DFT results

ωB97M-V//r2SCAN+rVV10 run on α-cristobalite SiO2(101) with 4.9 single Si-OH groups per nm², reaction O-SiMe2(NMe2)* + iPrOH → O-SiMe2(OiPr)* + HNMe2 (co-reactant's ligand exchange; following O-H* + SiMe2(NMe2)2 → O-SiMe2(NMe2)* + HNMe2; the grafted Si is bonded to one O of the surface), surface cell area 1.63 nm² (remark: not checked against measurements) finished: adsorption energy before reaction (negative if bound) = -0.91 eV, reaction energy (from the separated reactants to the separated products) = -0.45 eV, reaction energy (from the separated reactants to the separated products, at the best site found) = -0.51 eV, reaction energy (from the separated reactants to the adsorbed products, before desorption) = -0.86 eV, desorption energy of the gaseous product = 0.41 eV
HSE06-D3(BJ)//r2SCAN+rVV10 run on β-Si3N4(0001) bearing 6.0 NH2 groups and 6.0 NH groups per nm², reaction Hf-N-H* + Ti(NMe2)4 → Hf-N-Ti(NMe2)3* + HNMe2 (next cycle's ligand exchange; following N-H* + HfCl4 → N-HfCl3* + HCl and then N-HfCl3* + NH3 → N-HfCl2(NH2)* + HCl and then N-HfCl2(NH2)* + NH3 → N-HfCl(NH2)2* + HCl and then N-HfCl(NH2)2* + NH3 → N-Hf(NH2)3* + HCl; the grafted Hf is bonded to one N and two NH2 of the surface), surface cell area 1.50 nm² (remark: not checked against measurements) finished: adsorption energy before reaction (negative if bound) = -0.82 eV, reaction energy (from the separated reactants to the separated products) = -0.55 eV, reaction energy (from the separated reactants to the separated products, at the best site found) = -0.77 eV, reaction energy (from the separated reactants to the adsorbed products, before desorption) = -0.94 eV, desorption energy of the gaseous product = 0.38 eV
r2SCAN+rVV10 run on clean Ge(001) 2×1, reaction GeH4(g) → GeH3* + H* (dissociative adsorption; GeH3 goes to the Sn atom and H to the Ge atom) at the two atoms of one dimer (bare Ge and bare Sn), surface cell area 2.56 nm² (remark: not checked against measurements) finished: adsorption energy before reaction (negative if bound) = -0.42 eV, reaction energy (from the separated reactants to the product, at the best site found) = -1.40 eV
HSE06-D3(BJ)//r2SCAN+rVV10 with a ωB97M-V cluster correction run on hydrogen-terminated Si(110) surface, reaction SiH3(g) + H* → SiH4(g) (abstraction by a radical) at a surface Si atom, surface cell area 1.25 nm² (remark: not checked against measurements; the surface has already gained unpaired spins) finished: adsorption energy before reaction (negative if bound) = -0.18 eV
RPBE//r2SCAN+rVV10 run on clean amorphous InGaZnO4 surface, etch step *ZnCl + HCl(g) → *ZnCl-Cl + H (on 1 O) (HCl splitting its H-Cl bond; once the site has reacted with 1 HCl), at a site with one Zn that starts bonded to O at 1.96, O at 1.97, O at 2.05 and Cl at 2.30 Å, 1.16 nm² cell (remark: not checked against measurements; one patch of a glass that a learned potential made; the reference surface relaxed to a lower form) finished: adsorption energy before reaction (negative if bound) = -0.04 eV, reaction energy (from the separated reactants to the product) = -0.44 eV
HSE06-D3(BJ)//r2SCAN+rVV10 run on clean monoclinic HfO2(-111) surface, ligand transfer O* + PCl3 → O-PCl2* + Cl*, which hands Cl to a top Hf atom (originally bonded to 6 O), surface unit cell of 1.31 nm² (remark: not checked against measurements) finished: adsorption energy before reaction (negative if bound) = -1.26 eV
RPBE//r2SCAN+rVV10 run on clean Ge(001)-(2×1) under +1.5% biaxial strain, reaction SiHCl3(g) → SiHCl2* + Cl* (dissociative adsorption; the two halves go to facing atoms of two dimer rows) at whichever two nearby dimer atoms give the lowest path (bare Ge and bare Ge), surface cell area 2.64 nm² (remark: not checked against measurements) finished: adsorption energy before reaction (negative if bound) = 0.35 eV, reaction energy (from the separated reactants to the product) = -0.44 eV, reaction energy (from the separated reactants to the product, at the best site found) = -0.68 eV
rev-vdW-DF2//r2SCAN+rVV10 run on Si0.5Ge0.5(100)-(2×1) surface, each dimer atom capped by one F, etch step F2(g) → F (on a further Si) + F (on its neighbour Ge and a further Si), with the surface's Ge-Si parted (the first reaction of F2 near the Ge-Ge back bond of (*Ge)2GeF2; once the site has reacted with 1 F2), surface unit cell of 1.22 nm² (remark: not checked against measurements; one random arrangement of the alloy) finished: adsorption energy before reaction (negative if bound) = -0.11 eV, reaction energy (from the separated reactants to the product) = -5.65 eV
HSE06-D3(BJ)//r2SCAN+rVV10 run on SrF2(111), ligand transfer F* + Al(CH3)3 → CH3* + AlF(CH3)2, which hands CH3 to a top Sr atom (originally bonded to 7 F), 1.29 nm² cell (remark: not checked against measurements) finished: adsorption energy before reaction (negative if bound) = -1.88 eV
HSE06-D3(BJ)//r2SCAN+rVV10 run on hydrogen-covered Si0.75Ge0.25 (001) surface with 2×1 periodicity, apart from the reaction site, with in-plane lattice constrained to silicon (ε = −1.0%), reaction SiH2Cl2(g) → SiH2Cl* + Cl* (dissociative adsorption) at the two atoms of one dimer (bare Ge and bare Ge), surface cell area 2.36 nm² (remark: not checked against measurements; one random arrangement of the alloy) finished: adsorption energy before reaction (negative if bound) = -0.53 eV, reaction energy (from the separated reactants to the product) = -1.83 eV
HSE06-D3(BJ)//r2SCAN+rVV10 run on otherwise H-passivated 4H-SiC(11-20), reaction BH3(g) → BH2* + H* (dissociative adsorption; BH2 goes to the C atom and H to the Si atom) at two bonded surface atoms (bare Si and bare C), surface cell area 1.07 nm² (remark: not checked against measurements; the adsorbed state is at another site) finished: adsorption energy before reaction (negative if bound) = -1.02 eV